Simulation summary

Sr4Al6O13 (space group I-43m, No. 217) by r2SCAN+rVV10 -> V/N 16.1 A^3/atom
PdSeBr (space group P42/mmc, No. 131) by r2SCAN+rVV10 -> V/N 23.7 A^3/atom
LiScO2 (space group I41/amd, No. 141), gap: HSE06, wavelength: 589, thickness: 500 by r2SCAN+rVV10 with independent particles and HSE06's gap, at long wavelengths -> static refractive index in the independent-particle approximation 1.91, static birefringence Δn (IPA) 0.009
NaZrMnH6 (space group F-43m, No. 216) by at 0 K, r2SCAN -> largest linear electro-optic coefficient at constant strain 16.01 pm/V, clamped (n³r)_max 420.4 pm/V, maximum clamped n³r/ε (ε along the applied field) 17.46 pm/V
CaZnSi (space group P63/mmc, No. 194) by isotropic Eliashberg theory in PBEsol -> isotropic Eliashberg T_c 0.0 K
CeThO4 (space group I41/amd) by r2SCAN -> formation enthalpy -3.95 eV per atom
La7Lu (space group P-6m2, No. 187) by r2SCAN+rVV10 -> V/N 35.5 A^3/atom
ScFeGe (space group P-62m, No. 189) by r2SCAN -> rms Fermi velocity 1.06 10⁵ m/s